Computed values

| formula | space group | system | experiment | method | remark | result |
|---|---|---|---|---|---|---|
| intermetallic LaHf2Ir2 | I4/mmm, #139 | - | - | r2SCAN+SOC | - | ΔEf -0.91 eV per atom |
| YAgCuIn | F-43m | (110) surface, 4.8 Å film | - | WC | doubtful: it includes the strain energy of another functional's geometry | γ_surf 1.35 J/m2 |
| tungsten titanium vanadium carbide (WTi2VC4) | - | film with its surfaces parallel to the (11-20) planes, around 8 angstroms thick, outermost titanium swapped out for tantalum | - | GGA-PBEsol | - | mean nearest-neighbour distance 2.057 Å; thickness between the outermost atoms 6.312 Å; substituent–host nearest-neighbor distance in the film 2.052 Å |
| intermetallic TaVRuAl(110) | F-43m, #216 | 8.7 Å thin film | - | GGA-PBEsol | - | vacuum work function 4.61 eV |
| C15 TiCo2 | Fd-3m | Cu substituting for Ti, 1 in 8 | - | r2SCAN meta-GGA | - | length of lattice vector a 6.556 Å; ⟨dNN⟩ (dopant site, 16-fold coordination) 2.725 Å; ΔV/V (per-atom volumes) -1.018 % |
| cubic ZrN(001) | - | 9.1 Å thin film | - | AM05 | - | density of states within about 0.2 eV of the Fermi energy 0.393 states/eV per atom |
| niobium telluride (Nb2Te) | P4/nmm, #129 | point defect V_{Nb}^0 (13-fold site), 24-atom supercell, Te-rich conditions | - | r2SCAN+D3(BJ) | - | E_form 1.40 eV |
| intermetallic NbRh2Al3(110) | P4/mmm, #123 | 8.3 Å thin film | - | HSEsol+SOC | doubtful: it includes the strain energy of another functional's geometry | γ_surf 2.25 J/m2 |
| manganese aluminum silicide (MnAlSi) | I4mm, #107 | (110) surface plane, 6.4 Å thin film | - | vdW-DF-C09 | - | vacuum work function 4.41 eV |
| Sn3Ge4Si5 | P1 | neutral Ge vacancy (site 1 of 4), 24-atom cell, from the pure elements | - | r2SCAN meta-GGA | - | E_form 1.68 eV |
| zinc tin oxide (Zn2SnO4) | Cmmm, #65 | (110) surface plane, 14.4 Å thin film | Zn2SnO4 (Fd-3m): ionisation energy 7.94 eV | r2SCAN meta-GGA | - | valence band maximum below the vacuum level 6.62 eV |
| Sc4GaC2Bi(11-20) | P-6m2, #187 | 6.7 Å thin film | - | GGA-PBEsol | - | vacuum work function 2.93 eV |